Al2Hf5N3 [R-3m, No. 166], neutral N vacancy (V_N) (site 1 of 2), 40-atom supercell by GGA-PBEsol → average DOS within approximately ±0.4 eV of the Fermi level 0.446 states/eV per atom
As4Bi2Po6Se3 [C2/m, No. 12] by r2SCAN+D3(BJ) → formation energy -0.07 eV per atom
AuLaO [P4/nmm, No. 129], (101) face, 14.1 Å slab by AM05 → E_vac − E_VBM 3.83 eV
ScTeZr [P4/nmm, No. 129], (100) face, 12.2 Å slab by GGA-PBEsol → work function Φ 3.49 eV
CaO4Tl2 [Cmcm, No. 63], Ge replacing Tl (Ge_Tl), site fraction 1/12 by GGA-PBEsol → computed energy gap between occupied and unoccupied states 0.000 eV
NiSb2 [Pa-3, No. 205], (001) face, 9.3 Å slab by r2SCAN+rVV10 → work function Φ 4.36 eV
CrB-type ScSi [Cmcm], (100) surface, 7.9 Å film by r2SCAN+D3(BJ)-ATM → work function Φ 4.02 eV
CuSi2Zr [P4/nmm, No. 129], neutral Si-on-Cu antisite defect (Si_Cu), 32-atom supercell by GGA-PBEsol → average DOS within approximately ±0.4 eV of the Fermi level 0.239 states/eV per atom
Cu4O7PSc4 [P-3m1, No. 164], dopants on mutually distant sites by SevenNet-l3i5 (machine-learned potential) → E_int of the pair (< 0 for attraction) 0.480 eV
bcc Au by r²SCAN → a-axis lattice constant 3.279 Å
Ag2AsS4Tl [I222, No. 23], (010) face, 10.2 Å slab by HISS → E_vac − E_VBM 6.23 eV
NbSnS3Se [P3m1] by HSE06+D3(BJ) → average DOS within approximately ±0.4 eV of the Fermi level 0.269 states/eV per atom